First-principles data

When an O atom (bonded to 1 In, 1 Ga and 1 Zn; 3.60 Å from the defect) at interstitial H (charge -1; as a hydroxyl; nearest metals Zn at 2.5 Å, Zn at 2.5 Å, In at 2.6 Å, Ga at 2.7 Å and Ga at 2.9 Å) in InGaZnO4 (amorphous, low density, 5.53 g/cm³) is calculated with DFT-r2SCAN (remark: such values missed their lab check; a learned potential made the glass; metals trap two of the electrons, and in HSE06 such forms are almost never as stable as charge +1), the ¹⁷O quadrupole coupling constant (C_Q) is 5.73 MHz and the EFG asymmetry parameter η is 0.43.
When an O atom (bonded to 1 Ga and 2 Zn; 2.67 Å from the defect) at an O vacancy holding two H (charge 0; as two H on metals; the missing O was bonded to 1 In and 3 Zn; nearest metals Zn at 1.8 Å, In at 2.1 Å, Zn at 2.1 Å, Zn at 2.6 Å and Zn at 3.5 Å) in amorphous 1:1:2 indium-gallium-zinc oxide is calculated with DFT-r2SCAN (remark: such values missed their lab check; a learned potential made the glass), the ¹⁷O quadrupole coupling constant (C_Q) is 4.83 MHz and the EFG asymmetry parameter η is 0.69.